Computed values

InAsS4, isolated sheet, strained +1% along both in-plane axes; revPBE; computed band-gap energy: 0.00 eV
In3Ga2AlN6 (space group Cm, no. 8); HSEsol; computed minimum vertical band gap: 1.577 eV
ZrTi3Si8 (space group C222, no. 21); rSCAN; D(E) averaged from about 0.4 eV below to about 0.4 eV above EF: 0.328 states/eV per atom
Na3TlNi4F12 (space group Amm2); PBE+U; atomic volume: 12.6 Å³/atom
platinum silicide (space group Fm-3m, no. 225); PBEsol; mass per unit volume: 11.89 g/cc; ⟨dNN⟩: 2.498 Å; unit cell dimension a: 4.996 Å; closest interatomic contact involving platinum: 2.498 Å; vs experimental value: PtSi (orthorhombic, Pnma): density 12.4 g/cm³ (298 K)
Ca2HgSb (space group Fm-3m, no. 225), (111) biaxial strain, ε = +2%; PBE; D(E) averaged from about 0.2 eV below to about 0.2 eV above EF: 0.770 states/eV per atom; ⟨vF⟩: 5.510 10⁵ m/s
cubic SrTiO3 (space group Pm-3m), -1.2% uniaxial strain along [111]; rigid-ion Morse (force field); elastic strain energy: 1.665 meV/atom; uniaxial stress (tension positive): -3.690 GPa
BaCaF2Cl2 (space group P4mm, no. 99), uniaxial strain ∥ [001]: +0.8%; PW91; computed minimum vertical band gap: 5.004 eV